DFT results

rev-vdW-DF2 gives a bilayer of H-WSTe (Te-W-S from the bottom) on H-WSTe (S-W-Te from the bottom) sliding from AbA BcB to AbA CaC stacking (site order: bottom to top, uppercase = anion) (remark: not checked against measurements) a fixed lattice constant (a = a_monolayer) of 3.346 Å, a change in the potential step ΔV = V(vacuum above) − V(vacuum below) of 38.2 mV, a 2D switchable OOP polarization (half the absolute change in dipole moment per area) of 0.169 pC/m, a 2D elastic stiffness constant C11 of the monolayer of 120.4 N/m and a 2D elastic stiffness constant C12 of the monolayer of 20.3 N/m. optB86b-vdW gives a bilayer of SnSSe (Se-Sn-S from the bottom) on SnSe2 sliding from AbC AbC to AbC BcA stacking (sites lettered from the bottom, anions in capitals, strained to a common lattice) (remark: not checked against measurements) an a of 3.789 Å, a change in the potential step ΔV = V(vacuum above) − V(vacuum below) of 1.3 mV and a 2D switchable OOP polarization (half the absolute change in dipole moment per area) of 0.006 pC/m. LDA gives a parallel bilayer of GaSe-type InTe sliding from AbbA BccB to AbbA CaaC stacking (site order: bottom to top, uppercase = anion) (remark: not checked against measurements) a fixed lattice constant (a = a_monolayer) of 4.236 Å, a change in the potential step ΔV = V(vacuum above) − V(vacuum below) of 112.3 mV, a 2D switchable OOP polarization (half the absolute change in dipole moment per area) of 0.497 pC/m, a barrier to relative in-plane translation of the layers of 28.77 meV per unit cell, a lateral sliding barrier divided by the in-plane cell area of 1.851 meV/Å² and a maximum interlayer shear stress of 387 MPa. LDA predicts that a bilayer of H-MoSTe (S-Mo-Te from the bottom) on H-MoSTe (Te-Mo-S from the bottom) sliding from AbA BaB to AbA CbC stacking (site order: bottom to top, uppercase = anion) (remark: not checked against measurements) has a fixed lattice constant (a = a_monolayer) of 3.292 Å.